First-principles data

| formula | space group | case | theory | remark | result |
|---|---|---|---|---|---|
| cubic Fe4Co8Ga3Si | #221 | - | PBEsol | - | electronic DOS in a window of about ±0.4 eV centered on the Fermi energy 0.660 states/eV per atom; electron spin polarization in an energy window around EF -34.03 %; maximum site-projected spin moment 2.777 Bohr magnetons |
| orthorhombic MgCd3Nb4Bi4 | #38 | on the lattice of MgCd3Hf4Bi4 | r²SCAN-L | doubtful | electronic DOS in a window of about ±0.4 eV centered on the Fermi energy 0.510 states/eV per atom |
| LuScNb2Si2 | Pmma | - | PBEsol | - | electronic DOS in a window of about ±0.4 eV centered on the Fermi energy 0.781 states/eV per atom |
| trigonal HfMo2Si3C6 | #156 | - | revTPSS | - | electronic DOS in a window of about ±0.4 eV centered on the Fermi energy 0.310 states/eV per atom |
| triclinic Cr3NiP4 | #2 | - | MS-B86bl | not the ground state | electronic DOS in a window of about ±0.4 eV centered on the Fermi energy 0.493 states/eV per atom; electron spin polarization in an energy window around EF -6.47 %; maximum site-projected spin moment 1.931 Bohr magnetons |
| orthorhombic Ti15In6Bi2As | #69 | - | HSE06 | - | electronic DOS in a window of about ±0.4 eV centered on the Fermi energy 0.507 states/eV per atom |
| SrIrIn | Pnma | - | BLYP | - | electronic DOS in a window of about ±0.4 eV centered on the Fermi energy 0.487 states/eV per atom |
| monoclinic Sc4Co2Sn5 | #12 | - | HSE12s | - | electronic DOS in a window of about ±0.4 eV centered on the Fermi energy 0.401 states/eV per atom |
| trigonal Ta3Nb2CrC6 | #156 | -1.5% uniaxial strain along [1-100] | MS-PBEl | - | electronic DOS in a window of about ±0.4 eV centered on the Fermi energy 0.309 states/eV per atom; electron spin polarization in an energy window around EF -0.01 %; maximum site-projected spin moment 2.215 Bohr magnetons |
| TaNb6WC4 | P3m1 | at 4 GPa | r²SCAN+SOC | - | electronic DOS in a window of about ±0.4 eV centered on the Fermi energy 0.374 states/eV per atom |
| trigonal ZrTeSe | #164 | - | rev-vdW-DF2 | - | electronic DOS in a window of about ±0.4 eV centered on the Fermi energy 0.297 states/eV per atom |
| orthorhombic HfZrTi6N8 | #69 | +4.5% shear strain between [100] and [010] | LDA | - | electronic DOS in a window of about ±0.4 eV centered on the Fermi energy 0.402 states/eV per atom |
| triclinic C12H12Br4CuN2 | #2 | +1.6% biaxial strain in the (100) plane, other dimensions held | rVV10 | doubtful: a missing or small moment may come from starting with too little spin, or none | electronic DOS in a window of about ±0.4 eV centered on the Fermi energy 0.092 states/eV per atom |
| Zn7S5Se2 | C2/m | - | mBEEF | - | electronic DOS in a window of about ±0.4 eV centered on the Fermi energy 0.095 states/eV per atom |
| rhombohedral MoAl5 | #167 | - | r²SCAN-L | - | electronic DOS in a window of about ±0.4 eV centered on the Fermi energy 0.273 states/eV per atom |
| orthorhombic MoPdB2 | #62 | - | SG4 | - | electronic DOS in a window of about ±0.4 eV centered on the Fermi energy 0.260 states/eV per atom |